Computed values

Compound	Space group	expt.	Functional	Electron band mass [m_0]
zirconium titanate	P1, no. 1	-	DFT-r2SCAN	7.00
BaMn(PO4)F2	P21/c	-	r2SCAN+U	24.00
Ta<sub>3</sub>LiO<sub>8</sub>	C2/c, no. 15	-	DFT-r2SCAN	1.40
WHf<sub>3</sub>Ca<sub>3</sub>N<sub>8</sub>	R-3m, no. 166	-	DFT-r2SCAN	0.39
Ga(SO4)(OH)	C2/c	-	DFT-r2SCAN	0.47
MgPdCm<sub>2</sub>O<sub>6</sub>	P2<sub>1</sub>/c, no. 14	-	DFT-r2SCAN	2.90
Sr3As4S9	Pna21	-	DFT-r2SCAN	1.40
ZnAg<sub>3</sub>Na<sub>3</sub>F<sub>8</sub>	R-3m, no. 166	-	DFT-r2SCAN	0.60
Mg3VN3	Cmcm	-	DFT-r2SCAN	0.25
RbCdRuCl6	C2	-	r2SCAN+rVV10	18.00
Cs2Au2SeS	Amm2	-	r2SCAN+rVV10	0.47
Zr<sub>4</sub>YO<sub>9</sub>	P1, no. 1	-	DFT-r2SCAN	3.00
TbUSe4	#12	-	r2SCAN+rVV10	7.50
calcium oxide	P6<sub>3</sub>/mmc, no. 194	CaO (phase not stated): electron mass = 0.68 m_e (700 to 800 K, polaron, Hall mobility)	DFT-r2SCAN	0.70
HfBa<sub>2</sub>S<sub>4</sub>	P2<sub>1</sub>/m, no. 11	-	r2SCAN+rVV10	0.72
triclinic rubidium niobate	-	-	DFT-r2SCAN	7.80
La<sub>2</sub>NTe	Cccm, no. 66	-	r2SCAN+rVV10	0.75
promethium oxide	Ia-3, no. 206	-	DFT-r2SCAN	0.56
CsC<sub>3</sub>ON<sub>3</sub>	P2<sub>1</sub>/c, no. 14	-	DFT-r2SCAN	14.00
Sc<sub>2</sub>NiBaS<sub>4</sub>	Cmcm, no. 63	-	DFT-r2SCAN	1.10
Sr2ScWO6	R-3	-	r2SCAN+U	0.90
C<sub>8</sub>H<sub>5</sub>BrO<sub>4</sub>	P-1, no. 2	-	r2SCAN+rVV10	4.00
BiInBr6	C2	-	r2SCAN+rVV10	1.30
barium imide	Cmcm, no. 63	-	DFT-r2SCAN	0.40